hybrid DFT (HSE06) predicts that yttrium-site copper in cubic Y2O3 (charge +2, spin 1, on the Y site with 6 O at a mean 2.28 Å, about C1 symmetry, nucleus: Cu with 4 O at 1.85 to 1.90 Å, part of the defect, 3.05 Å from the atom with the most spin) (remark: transition-metal guests' couplings missed their lab check; a lower, rearranged state exists) has a principal value of A(⁶³Cu) closest to zero of 1.09 MHz, an intermediate-magnitude principal value of the ⁶³Cu hyperfine tensor of -6.03 MHz, a largest-magnitude principal ⁶³Cu HFCC of -12.8 MHz and an A_iso^core(⁶³Cu) of -0.13 MHz.

hybrid DFT (HSE06) predicts that Cu on Zn's site next to In on Zn's site in wurtzite ZnO [P63mc] (charge +1, spin 1/2, about C1 symmetry, nucleus: Cu with 4 O at 1.91 to 2.14 Å, part of the defect and with the most spin) (remark: transition-metal guests' couplings missed their lab check; much of the isotropic part may be the PAW potential's error; the orbital term is left out, and may be large) has a principal value of A(⁶³Cu) closest to zero of 7.93 MHz, an intermediate-magnitude principal value of the ⁶³Cu hyperfine tensor of 133 MHz, a largest-magnitude principal ⁶³Cu HFCC of -790 MHz and an A_iso^core(⁶³Cu) of -242 MHz.